First-principles data

a-InGaZnO4, Zn atom (neighbours O at 1.99, 2.00 and 2.00 Å; nearest metal Zn at 2.70 Å; 1.91 Å from the defect) with the most spin in its sphere at an O vacancy holding one H (charge 0; as H on metal; the missing O was bonded to 1 Ga and 3 Zn; nearest metals Zn at 1.7 Å, Zn at 1.9 Å, Ga at 2.1 Å, Zn at 2.2 Å and In at 3.4 Å) by HSE06 on r²SCAN geometries (remark: not checked against measurements; a learned potential made the glass; it may ionize in a larger cell; the isotropic part lacks core polarization; this form is never the stable one in HSE06) => isotropic value of the ⁶⁷Zn hyperfine A tensor 384 MHz, ⁶⁷Zn hyperfine coupling Axx (smallest-magnitude principal value) 374 MHz, principal ⁶⁷Zn hyperfine coupling constant of intermediate magnitude 375 MHz, principal ⁶⁷Zn hyperfine coupling constant of largest magnitude 404 MHz